First-principles data

When a capacitor at V = 0 (film: wurtzite Al0.67Sc0.33N (0001), both electrodes: TiN (111) with Ti termination) (8 cation planes thick, ordered alloy with zigzag chains of the rarer cation, rock-salt TiN strained to fit the film, single domain, with Y in place of all the outermost cations at its top interface, polarized toward the top interface, at the interface that the polarization points away from) is calculated with r2SCAN+rVV10 (remark: not checked against measurements; the electrode is strained by up to 5.6%; an interface reacted), the areal density of Sc(film)–Ti(electrode) contacts is 14.5 per nm², the minimum d(Sc–Ti) across the interface (film Sc, electrode Ti) is 2.69 Å and the average length of interfacial contacts between Sc atoms of the film and Ti atoms of the electrode is 3.17 Å.
When a capacitor at V = 0 (film: wurtzite Ga0.67Sc0.33N (0001), both electrodes: TiC (111) with Ti termination) (8 cation planes thick, ordered alloy with zigzag chains of the rarer cation, rock-salt TiC strained to fit the film, single domain, at the interface that the polarization points away from) is calculated with r2SCAN+rVV10 (remark: not checked against measurements; the electrode is strained by up to 6.3%; an interface reacted), the areal density of Sc(film)–Ti(electrode) contacts is 10.6 per nm², the minimum d(Sc–Ti) across the interface (film Sc, electrode Ti) is 2.97 Å and the average length of interfacial contacts between Sc atoms of the film and Ti atoms of the electrode is 3.01 Å.